DFT results

[MACE-MPA-0 (machine-learned potential)] Ru3Pd3Ge2Si in Amm2, No. 38 (remark: doubtful: it relaxed to a cell whose proportions differ from the given one's by over 8%): formation energy = -0.30 eV/atom
[DFT-HSE06] Sr3NF3 in P21/m: formation energy = -2.79 eV/atom
[r2SCAN+D3(BJ)] MgCd3S3Se in Cm (remark: doubtful: it includes the strain energy of another functional's geometry): formation energy = -1.02 eV/atom
[mBEEF] ordered Sr2AsBr0.5I0.5 in R-3m, No. 166: formation energy = -1.76 eV/atom
[DFT-r2SCAN] RbLiZrF6 in P312, No. 149: formation energy = -3.66 eV/atom
[MACE-MPA-0 (machine-learned potential)] NaZnCl3 in R-3, No. 148: formation energy = -1.47 eV/atom
[DFT-HSE06] InBSb2 in P-4m2: formation energy = 0.30 eV/atom
[PET-OMat-S (machine-learned potential)] Cd3Zn3S4Te2 in P3m1, No. 156: formation energy = -0.60 eV/atom